DFT results

| compound | symmetry | theory | remark | result |
|---|---|---|---|---|
| orthorhombic ordered InP₀.₆As₀.₄ | Imm2, no. 44 | DFT (PBEsol) | - | Voigt–Reuss–Hill shear modulus 29.91 GPa; Young's modulus (Voigt–Reuss–Hill average) 77.31 GPa; ν_VRH 0.292; empirically estimated Vickers hardness 4.516 GPa; longitudinal acoustic velocity (polycrystalline average) 4.459 km/s; shear sound speed (polycrystalline) 2.416 km/s |
| monoclinic HfSe₂ | P2₁/c, no. 14 | PBE+D3(BJ) | - | Voigt–Reuss–Hill shear modulus 38.24 GPa; Young's modulus (Voigt–Reuss–Hill average) 95.45 GPa |
| trigonal ordered Mg₀.₅Hg₀.₅Se | P3m1, no. 156 | DFT (PBEsol) | - | Voigt–Reuss–Hill shear modulus 13.65 GPa; Young's modulus (Voigt–Reuss–Hill average) 37.50 GPa; second-order elastic constant C11 70.44 GPa; second-order elastic constant C12 44.15 GPa; second-order elastic constant C13 35.20 GPa |
| trigonal Hf₃Ti₃C₄Si₂ | P3m1, no. 156 | SevenNet-l3i5 (machine-learned potential) | - | Voigt–Reuss–Hill shear modulus 102.8 GPa; Young's modulus (Voigt–Reuss–Hill average) 258.1 GPa; second-order elastic constant C11 310.4 GPa; second-order elastic constant C12 107.7 GPa; second-order elastic constant C13 119.9 GPa; second-order elastic constant C33 269.8 GPa |
| orthorhombic InBN₂ | Pmn2₁, no. 31 | MACE-MPA-0+D3(BJ) (machine-learned potential) | - | Voigt–Reuss–Hill shear modulus 97.35 GPa; Young's modulus (Voigt–Reuss–Hill average) 252.0 GPa |
| tetragonal PbRb₆O₅ | I4mm, no. 107 | MACE-MPA-0 (machine-learned potential) | - | Voigt–Reuss–Hill shear modulus 16.43 GPa; Young's modulus (Voigt–Reuss–Hill average) 42.13 GPa; second-order elastic constant C11 61.92 GPa; second-order elastic constant C12 26.79 GPa; second-order elastic constant C13 19.65 GPa; second-order elastic constant C33 41.66 GPa |
| InGa4As2Sb3 | I-4m2 | DFT (PBEsol) | doubtful | Voigt–Reuss–Hill shear modulus 28.38 GPa; Young's modulus (Voigt–Reuss–Hill average) 72.57 GPa; second-order elastic constant C11 93.22 GPa; second-order elastic constant C12 30.01 GPa; second-order elastic constant C13 40.40 GPa; second-order elastic constant C33 83.58 GPa |
| rhombohedral ordered GaP₀.₈As₀.₂ | R3m, no. 160 | PET-OMat-S (machine-learned potential) | - | Voigt–Reuss–Hill shear modulus 47.34 GPa; Young's modulus (Voigt–Reuss–Hill average) 116.5 GPa; second-order elastic constant C11 142.7 GPa; second-order elastic constant C12 41.58 GPa; second-order elastic constant C13 32.00 GPa; second-order elastic constant C33 152.9 GPa |
| monoclinic ordered InP₀.₂₅Sb₀.₇₅ | Cm, no. 8 | PET-MAD-S 1.6 (machine-learned potential) | - | Voigt–Reuss–Hill shear modulus 22.05 GPa; Young's modulus (Voigt–Reuss–Hill average) 57.23 GPa |
| monoclinic NbOBr₃ | C2/m, no. 12 | rVV10 | - | Voigt–Reuss–Hill shear modulus 11.68 GPa; Young's modulus (Voigt–Reuss–Hill average) 30.46 GPa; ν_VRH 0.304 |
| Mg2PI | P3m1 | PET-OMAD-S (machine-learned potential) | - | Voigt–Reuss–Hill shear modulus 10.26 GPa; Young's modulus (Voigt–Reuss–Hill average) 27.15 GPa; second-order elastic constant C11 60.02 GPa; second-order elastic constant C12 31.82 GPa; second-order elastic constant C13 9.38 GPa; second-order elastic constant C33 30.90 GPa |
| Al3NPAs | P3m1 | DFT (PBEsol) | - | Voigt–Reuss–Hill shear modulus 37.98 GPa; Young's modulus (Voigt–Reuss–Hill average) 100.5 GPa; second-order elastic constant C11 138.0 GPa; second-order elastic constant C12 70.59 GPa; second-order elastic constant C13 58.48 GPa; second-order elastic constant C33 206.3 GPa |
| Cs2CdPbCl6 | Fm-3m | PET-MAD-S 1.6 (machine-learned potential) | - | Voigt–Reuss–Hill shear modulus 11.80 GPa; Young's modulus (Voigt–Reuss–Hill average) 31.16 GPa; second-order elastic constant C11 54.77 GPa; second-order elastic constant C12 15.88 GPa; second-order elastic constant C44 8.35 GPa; ν_VRH 0.320 |
| orthorhombic InB₂Sb₂As | Imm2, no. 44 | PET-OMat-S (machine-learned potential) | - | Voigt–Reuss–Hill shear modulus 47.40 GPa; Young's modulus (Voigt–Reuss–Hill average) 117.3 GPa; ν_VRH 0.238; empirically estimated Vickers hardness 7.157 GPa; longitudinal acoustic velocity (polycrystalline average) 4.841 km/s; shear sound speed (polycrystalline) 2.840 km/s |
| trigonal GeCl₂ | P3̄m1, no. 164 | rVV10 | - | Voigt–Reuss–Hill shear modulus 10.65 GPa; Young's modulus (Voigt–Reuss–Hill average) 27.49 GPa; second-order elastic constant C11 49.83 GPa; second-order elastic constant C12 16.14 GPa; second-order elastic constant C13 13.46 GPa |
| rhombohedral Ga₄P₂AsSb | R3m, no. 160 | GFN1-xTB (tight binding) | doubtful: the cell is unstable against strain in DFT | Voigt–Reuss–Hill shear modulus 23.91 GPa; Young's modulus (Voigt–Reuss–Hill average) 63.54 GPa; second-order elastic constant C11 94.21 GPa; second-order elastic constant C12 54.46 GPa; second-order elastic constant C13 34.78 GPa; second-order elastic constant C33 120.5 GPa |
| Na2TaOsO6 | R-3 | CHGNet 0.3.0 (machine-learned potential) | - | Voigt–Reuss–Hill shear modulus 50.90 GPa; Young's modulus (Voigt–Reuss–Hill average) 133.2 GPa; second-order elastic constant C11 196.6 GPa; second-order elastic constant C12 72.82 GPa; second-order elastic constant C13 83.17 GPa; second-order elastic constant C33 173.5 GPa |
| trigonal SnCoCuBi | P3m1, no. 156 | PET-OMat-S (machine-learned potential) | - | Voigt–Reuss–Hill shear modulus 34.92 GPa; Young's modulus (Voigt–Reuss–Hill average) 91.63 GPa; second-order elastic constant C11 122.8 GPa; second-order elastic constant C12 69.67 GPa; second-order elastic constant C13 53.95 GPa; second-order elastic constant C33 130.3 GPa |
| orthorhombic ordered Sn₀.₇₅Si₀.₂₅O₂ | Immm, no. 71 | rigid-ion Morse (force field) | - | Voigt–Reuss–Hill shear modulus 114.6 GPa; Young's modulus (Voigt–Reuss–Hill average) 294.1 GPa; ν_VRH 0.283; longitudinal acoustic velocity (polycrystalline average) 7.688 km/s; shear sound speed (polycrystalline) 4.227 km/s; elastic Debye temperature θ_D 629.7 K |
| Ti4HfCN4 | R3m | PET-OMat-S (machine-learned potential) | - | Voigt–Reuss–Hill shear modulus 159.5 GPa; Young's modulus (Voigt–Reuss–Hill average) 395.3 GPa; second-order elastic constant C11 456.9 GPa; second-order elastic constant C12 142.2 GPa; second-order elastic constant C13 157.0 GPa; second-order elastic constant C33 447.2 GPa |
| monoclinic ordered CoGe₁.₇₅Si₀.₂₅ | C2, no. 5 | PET-OMat-S (machine-learned potential) | - | Voigt–Reuss–Hill shear modulus 59.51 GPa; Young's modulus (Voigt–Reuss–Hill average) 154.9 GPa; ν_VRH 0.301; longitudinal acoustic velocity (polycrystalline average) 5.306 km/s; shear sound speed (polycrystalline) 2.830 km/s; elastic Debye temperature θ_D 387.1 K |
| tetragonal PbLi₂Sb₂O₇ | I4/mmm, no. 139 | MACE-MPA-0 (machine-learned potential) | - | Voigt–Reuss–Hill shear modulus 68.54 GPa; Young's modulus (Voigt–Reuss–Hill average) 169.9 GPa; second-order elastic constant C11 241.5 GPa; second-order elastic constant C12 82.38 GPa; second-order elastic constant C13 69.63 GPa; second-order elastic constant C33 117.5 GPa |
| tetragonal InSc₂YN₄ | I4̄m2, no. 119 | PET-OMat-S (machine-learned potential) | - | Voigt–Reuss–Hill shear modulus 112.4 GPa; Young's modulus (Voigt–Reuss–Hill average) 275.3 GPa; second-order elastic constant C11 293.8 GPa; second-order elastic constant C12 96.64 GPa; second-order elastic constant C13 105.1 GPa; second-order elastic constant C33 299.9 GPa |
| monoclinic ordered TiSi₀.₇₅Ge₀.₂₅ | P2/m, no. 10 | PET-OMAD-S (machine-learned potential) | - | Voigt–Reuss–Hill shear modulus 44.49 GPa; Young's modulus (Voigt–Reuss–Hill average) 119.5 GPa; ν_VRH 0.343; longitudinal acoustic velocity (polycrystalline average) 6.098 km/s; shear sound speed (polycrystalline) 2.983 km/s; elastic Debye temperature θ_D 409.4 K |
| monoclinic Pb₂GeSiO₈ | C2/m, no. 12 | SevenNet-l3i5 (machine-learned potential) | - | Voigt–Reuss–Hill shear modulus 76.40 GPa; Young's modulus (Voigt–Reuss–Hill average) 195.4 GPa; ν_VRH 0.279; longitudinal acoustic velocity (polycrystalline average) 5.706 km/s; shear sound speed (polycrystalline) 3.159 km/s; elastic Debye temperature θ_D 462.5 K |
| monoclinic Zn₄CdMg₃S₈ | Pm, no. 6 | MACE-MPA-0 (machine-learned potential) | - | Voigt–Reuss–Hill shear modulus 23.02 GPa; Young's modulus (Voigt–Reuss–Hill average) 61.31 GPa; ν_VRH 0.332; longitudinal acoustic velocity (polycrystalline average) 5.249 km/s; shear sound speed (polycrystalline) 2.636 km/s; elastic Debye temperature θ_D 314.0 K |
| V2NbCN2 | Pm | MACE-MPA-0 (machine-learned potential) | - | Voigt–Reuss–Hill shear modulus 77.55 GPa; Young's modulus (Voigt–Reuss–Hill average) 212.3 GPa |
| monoclinic AlInScN₃ | C2/m, no. 12 | SevenNet-l3i5 (machine-learned potential) | - | Voigt–Reuss–Hill shear modulus 83.87 GPa; Young's modulus (Voigt–Reuss–Hill average) 217.2 GPa; ν_VRH 0.295; longitudinal acoustic velocity (polycrystalline average) 7.144 km/s; shear sound speed (polycrystalline) 3.852 km/s; elastic Debye temperature θ_D 572.2 K |
| monoclinic Ga₂Sb₂PAs₃ | Cm, no. 8 | PET-OMat-S (machine-learned potential) | - | Voigt–Reuss–Hill shear modulus 26.52 GPa; Young's modulus (Voigt–Reuss–Hill average) 66.64 GPa; ν_VRH 0.257; longitudinal acoustic velocity (polycrystalline average) 3.932 km/s; shear sound speed (polycrystalline) 2.250 km/s; elastic Debye temperature θ_D 253.5 K |
| trigonal ordered HgS₀.₅Se₀.₅ | P3m1, no. 156 | DFT (PBE) | doubtful | Voigt–Reuss–Hill shear modulus 13.47 GPa; Young's modulus (Voigt–Reuss–Hill average) 36.79 GPa; second-order elastic constant C11 64.04 GPa; second-order elastic constant C12 40.09 GPa; second-order elastic constant C13 31.18 GPa; second-order elastic constant C33 77.27 GPa |
| rock-salt YAs | Fm-3m | CHGNet 0.3.0 (machine-learned potential) | - | Voigt–Reuss–Hill shear modulus 14.44 GPa; Young's modulus (Voigt–Reuss–Hill average) 40.38 GPa; second-order elastic constant C11 107.4 GPa; second-order elastic constant C12 45.62 GPa; second-order elastic constant C44 8.19 GPa; ν_VRH 0.398 |
| tetragonal AlCuPt₂ | I4̄m2, no. 119 | EAM (force field) | - | Voigt–Reuss–Hill shear modulus 60.50 GPa; Young's modulus (Voigt–Reuss–Hill average) 165.5 GPa; second-order elastic constant C11 261.9 GPa; second-order elastic constant C12 179.8 GPa; second-order elastic constant C13 184.7 GPa; second-order elastic constant C33 254.3 GPa |